Simulation summary

Crystal & Case & Theory & Remark & Unit-cell parameter frozen at the single-layer value [Å] & Potential step (top vacuum minus bottom vacuum) [mV] & out-of-plane 2D polarization (positive upward) [pC/m] \\
\hline
a 4-layer stack of GaSe in AbbA CaaC AccA CbbC stacking & sites lettered from the bottom, anions in capitals & rev-vdW-DF2 & not checked against measurements & 3.783 & 0.0 & 0.000 \\